DFT results

D019 Fe$_3$Sn (21$\bar{3}$0) | DFT (r2SCAN) | E$_{surf}$ 1.38 J/m^2